Simulation summary

[HSE06 on r2SCAN geometries] a-InGaZnO₄ obtained at a quenching rate of 270 K ps⁻¹, Ga atom (bonded to 4 O; 2.83 Å from the defect) at an O vacancy holding one H (charge +1; as H on metal; the missing O was bonded to 2 In and 2 Zn; nearest metals Zn at 1.8 Å, Zn at 1.8 Å, In at 2.6 Å, In at 2.7 Å and Ga at 2.8 Å) (remark: such values missed their lab check; a learned potential made the glass): ⁷¹Ga quadrupole coupling constant (C_Q) = -17.9 MHz